DFT results

Compound, Case, Method, Remark, Isotropic component of the ¹⁷⁷Hf hyperfine tensor [MHz], Dipolar ¹⁷⁷Hf hyperfine coupling constant T (A∥ = a_iso + 2T) [MHz]
monoclinic hafnium oxide, "vacancy-Sc pair (V_O–Sc_Hf), charge 0, spin 1/2, on the O site with 3 Hf at a mean 2.08 Å, about C1 symmetry, nucleus: Hf with 7 O at 2.05 to 2.25 Å, 3.38 Å from the atom with the most spin", PBEsol on HSE06 geometries, "hardly checked against measurements for such a metal; the orbital term is left out, and may be large; the isotropic part lacks core polarization", 17.3, 0.41